Computed values

We ran r2SCAN+SOC on Pd7PbAs2 (space group I4/mmm) (remark: doubtful: it includes the strain energy of another functional's geometry) and found that its formation energy is -0.36 eV/atom.
We ran HSEsol on RhNiCu3Al5 (space group P4mm) (+2% biaxial strain in the (100) plane, other dimensions held) and found that its density of states within about 0.2 eV of the Fermi level is 0.236 states/eV per atom, its energy relative to the unstrained cell is 9.174 meV/atom and its mean in-plane stress, positive in tension is 5.675 GPa.
When trigonal Ir₇RhNi₂ (space group P3m1, no. 156) (uniaxial [0001] strain of -3%) is calculated with r2SCAN meta-GGA (remark: doubtful: the average over energy may be far from the value at the Fermi level itself, and can even change the other way), the density of states within about 0.2 eV of the Fermi level is 1.236 states/eV per atom.
We ran DFT-LDA on rhombohedral Li₂Ni₃As (space group R3̄m, no. 166) and found that its density of states within about 0.2 eV of the Fermi level is 0.523 states/eV per atom.
When Cu4ZnPb (space group P-1) (on the lattice of Cu4ZnGe) is calculated with SOGGA11, the density of states within about 0.2 eV of the Fermi level is 0.255 states/eV per atom.
We ran HSE06 hybrid DFT on a two-dimensional (2D) nanosheet of Sn₂SeTe and found that its calculated smallest direct gap is 0.889 eV.
We ran r2SCAN+D3(BJ) on monoclinic TaB₂F₈ (space group C2/m, no. 12) and found that its density is 4.028 g/cm³, its mean distance to the nearest neighbour is 1.461 Å, its lattice constant a is 11.65 Å, its lattice constant b is 4.853 Å, its lattice constant c is 5.275 Å and its β of the conventional cell is 101.4 °.
We ran DFT-LDA on cubic HfFe₄Zr (space group F4̄3m, no. 216) and found that its density of states within about 0.2 eV of the Fermi level is 1.329 states/eV per atom, its spin polarisation near the Fermi level is -28.59 % and its largest spin moment on one atom is 0.871 μB.